When a Ga atom (bonded to 5 O; 3.10 Å from the defect) at interstitial H (charge +1; as a hydroxyl; nearest metals Ga at 2.6 Å, Ga at 2.6 Å, Ga at 2.7 Å, Ga at 3.1 Å and In at 3.3 Å) in amorphous oxide of In and Ga in the atomic ratio 1:2 is calculated with r2SCAN meta-GGA (remark: such values missed their lab check; a learned potential made the glass; includes a lasting rearrangement of the glass), the ⁷¹Ga quadrupole coupling C_Q (eQV_zz/h) is -11.6 MHz and the electric-field-gradient (EFG) asymmetry η is 0.74.